Calculated properties

P substituting for Se in Ge4SeTe3 [Cm] (1 in 4) was studied in BLYP (remark: doubtful: it includes the strain energy of another functional's geometry), where its substitution energy equals 1.5 eV.